Simulation summary

Compound  Symmetry  Functional  Remark  Formation enthalpy [eV atom⁻¹]
MgTa$_4$InC$_2$  #187  DFT-HSE06  doubtful: it includes the strain energy of another functional's geometry  -0.46